Simulation summary

Q: What does transition-state theory on ωB97M-V//r²SCAN+rVV10 give for AlCl3 adsorbed on a full inhibitor layer of (dimethylamino)trimethylsilane (bound by SiMe3(NMe2) + H* → SiC3H9* + C2H7N; 0.7 per nm²) on methylated amorphous SiO2 as a model for SiOCH, with 2.8 Si–CH3 nm⁻² and 1.4 OH nm⁻² (1.45 nm² cell) (remark: not checked against measurements; one patch of a glass that a learned potential made; the slab may have a lower form; with estimated vibrations)?
A: The Arrhenius activation energy of molecular desorption at 250 °C is 1.20 eV, the log10 of the molecular desorption rate constant in s⁻¹ at 150 °C is 3.7, the log10 of the molecular desorption rate constant in s⁻¹ at 250 °C is 6.4 and the log10 of the molecular desorption rate constant in s⁻¹ at 350 °C is 8.3.